At the PET-OMat-S (machine-learned potential) level, Rb4TeSSe4 (space group Cm) shows a shear modulus (Hill average) of 6.35 GPa, a Young's modulus (Hill average) of 16.22 GPa, a highest zone-centre vibration of the computed cell of 319.6 cm⁻¹, an energy of mixing from Rb2TeSe2 and Rb2SSe2 in the Cmc21 structure of 1.334 meV/atom, a Poisson's ratio (Hill average) of 0.278 and a longitudinal speed of sound in a polycrystal of 2.357 km/s.